Calculated properties

FeCo<sub>4</sub>Al<sub>5</sub> (P4/mmm)
functional: SevenNet-0 (machine-learned potential)
remark: without LO-TO splitting
highest-frequency Γ mode without LO–TO splitting: 352 cm⁻¹

V2Ir3Zn (P4/mmm)
functional: PET-OMat-S (machine-learned potential)
remark: without LO-TO splitting
highest-frequency Γ mode without LO–TO splitting: 283 cm⁻¹

CsAcSSe (R3m)
functional: GGA-PBEsol
remark: without LO-TO splitting
highest-frequency Γ mode without LO–TO splitting: 200 cm⁻¹

SrAg<sub>2</sub>GaSi (I4mm)
functional: GGA-PBEsol
remark: without LO-TO splitting
highest-frequency Γ mode without LO–TO splitting: 300 cm⁻¹

Ca<sub>2</sub>CdSbBi (Cmc2<sub>1</sub>)
functional: PET-OMat-S (machine-learned potential)
remark: without LO-TO splitting
highest-frequency Γ mode without LO–TO splitting: 214 cm⁻¹

Ca<sub>4</sub>Mg<sub>5</sub>Sc (P4/mmm)
functional: MACE-MPA-0 (machine-learned potential)
remark: without LO-TO splitting
highest-frequency Γ mode without LO–TO splitting: 209 cm⁻¹

YAgS<sub>2</sub> (C2)
functional: GGA-PBEsol
remark: without LO-TO splitting
highest-frequency Γ mode without LO–TO splitting: 286 cm⁻¹

MgPt<sub>2</sub>In (I4/mmm)
functional: PET-OMat-S (machine-learned potential)
remark: without LO-TO splitting
highest-frequency Γ mode without LO–TO splitting: 270 cm⁻¹

K2NaBi (P63/mmc)
functional: PET-OMAD-S (machine-learned potential)
remark: without LO-TO splitting
highest-frequency Γ mode without LO–TO splitting: 147 cm⁻¹

CuSn<sub>4</sub> (P4/nbm)
functional: PET-OMat-S (machine-learned potential)
remark: without LO-TO splitting
highest-frequency Γ mode without LO–TO splitting: 145 cm⁻¹

Fe<sub>2</sub>Pd<sub>8</sub>Sb (C2/m)
functional: GGA-PBEsol
remark: without LO-TO splitting
highest-frequency Γ mode without LO–TO splitting: 228 cm⁻¹

Pb<sub>6</sub>Se<sub>5</sub>Te (C2/m)
functional: PET-OMat-S (machine-learned potential)
remark: without LO-TO splitting
highest-frequency Γ mode without LO–TO splitting: 131 cm⁻¹

SrMgZn (P4/nmm)
functional: GGA-PBEsol
remark: without LO-TO splitting
highest-frequency Γ mode without LO–TO splitting: 228 cm⁻¹

CaZn<sub>2</sub>Sn<sub>2</sub> (I4/mmm)
functional: PET-OMAD-S (machine-learned potential)
remark: without LO-TO splitting
highest-frequency Γ mode without LO–TO splitting: 248 cm⁻¹

HfRhNiSn (F-43m)
functional: SevenNet-0 (machine-learned potential)
remark: without LO-TO splitting
highest-frequency Γ mode without LO–TO splitting: 147 cm⁻¹

Cs2HgF6 (Fm-3m)
functional: GGA-PBEsol
remark: without LO-TO splitting
highest-frequency Γ mode without LO–TO splitting: 453 cm⁻¹